Calculated properties

HSE06 on r²SCAN+rVV10 geometries gives a c-HfO2 (111) slab in vacuum (Fm-3m, 4 cation layers) (bare slab, symmetry preserved) (remark: not checked against measurements; keeps its phase only while its symmetry is held; the k-mesh can miss a band edge) an ionisation energy (mean of both faces) of 7.90 eV, an electron affinity (mean of both faces) of 2.25 eV and a calculated band gap (counting any surface states) of 5.65 eV.
r²SCAN+rVV10 gives a free-standing (-111) film of 6 cation layers cut from monoclinic (P21/c) Hf0.5Zr0.5O2 (Hf and Zr in alternate planes, bare, doped with 2 La for Hf and 1 O vacancy per 44 Å² cell, dopants in the middle layers) (remark: not checked against measurements; the k-mesh can miss a band edge) an ionisation energy (face with the higher vacuum level) of 6.82 eV, an ionisation energy (face with the lower vacuum level) of 6.50 eV, an electron affinity (face with the higher vacuum level) of 3.64 eV, an electron affinity (face with the lower vacuum level) of 3.32 eV and a calculated band gap (counting any surface states) of 3.18 eV.
one-shot HSE06 on r²SCAN+rVV10 orbitals and geometries predicts that a free-standing (001) slab of monoclinic (P21/c) ZrO2 with 7 cation layers (adsorbate-free) (remark: not checked against measurements; the k-mesh can miss a band edge) has an ionisation energy (mean of both faces) of 8.07 eV, an electron affinity (mean of both faces) of 2.92 eV and a calculated band gap (counting any surface states) of 5.15 eV.
HSE06 on r²SCAN+rVV10 geometries gives a substrate-free ultrathin film of anatase-type TiO2 (parent space group I41/amd, (001) orientation, 6 cation layers) (under +2% biaxial strain, clean surfaces) (remark: not checked against measurements; the k-mesh can miss a band edge) an ionisation energy (mean of both faces) of 7.34 eV, an electron affinity (mean of both faces) of 4.17 eV and a calculated band gap (counting any surface states) of 3.17 eV.
r²SCAN+rVV10 gives a free-standing (01-11) film of 6 cation layers cut from hexagonal (P-3m1) La2O3 (indexed on a 3.9 × 3.9 × 6.1 Å cell, 2×1 cell, with 1 H2O taken up on each face per 55 Å² cell) (remark: not checked against measurements; sensitive to the arrangement of H; the k-mesh can miss a band edge) an ionisation energy (mean of both faces) of 5.24 eV, an electron affinity (mean of both faces) of 1.08 eV and a calculated band gap (counting any surface states) of 4.16 eV.
HSE06 on r²SCAN+rVV10 geometries gives a vacuum-separated Hf0.5Zr0.5O2 (001) slab containing 6 cation planes and constructed from the non-centrosymmetric orthorhombic structure (space group Pca2_1) (P ∥ c, alternating Hf/Zr planes, 2 H2O(ads) per face and 1 H⁺ moved (P+ face → P− face) per 26 Å²) (remark: this method missed its lab check; sensitive to the arrangement of H; the k-mesh can miss a band edge) an ionisation energy (from the bulk band edge, polarization's positive face) of 6.80 eV and an ionisation energy (from the bulk band edge, polarization's negative face) of 6.14 eV.
one-shot HSE06 on r²SCAN+rVV10 orbitals and geometries gives an isolated AlN(0001) slab of 6 cation planes built from the P6_3mc wurtzite phase (2×2 cell (33 Å²), adsorbed ion pairs at 2 per cell, Cl⁻ on the positive face, H⁺ on the negative face) (remark: not checked against measurements; sensitive to the arrangement of H; the k-mesh can miss a band edge) an ionisation energy (polarization's positive face) of 4.55 eV, an ionisation energy (polarization's negative face) of 5.64 eV, an electron affinity (polarization's positive face) of 3.09 eV, an electron affinity (polarization's negative face) of 4.18 eV and a calculated band gap (counting any surface states) of 1.47 eV.
r²SCAN+rVV10 gives an isolated GaN(11-20) slab of 10 cation planes built from the P6_3mc wurtzite phase (surface loading of 1 H2O for every 29 Å² of each face) (remark: the same calculation in HSE06 missed its lab check; sensitive to the arrangement of H; the k-mesh can miss a band edge) an ionisation energy (from the bulk band edge, mean of both faces) of 6.93 eV.